Calculated properties

- indium monosulfide, 2D form, biaxial in-plane strain ε = +0.5%: PBE harmonic mean of the directional hole effective masses 0.553 mₑ
- Ge2ZrSnO6 [R3m], (10-10) biaxial strain, ε = +2%: LAK E(ε) − E(0) 5.755 meV per atom, mean in-plane normal stress in the tension-positive convention 3.468 GPa
- In4S3Se3 [R32]: r²SCAN formation enthalpy -0.69 eV per atom
- alpha-tungsten trioxide [P4/ncc], at 4 gigapascals: HSE06@PBE computed lowest direct band-gap energy E_dir 2.871 eV [measured: WO3 (P21/c) at ambient pressure: smallest direct gap 3.5 eV (direct optical gap, photoelectrochemical)]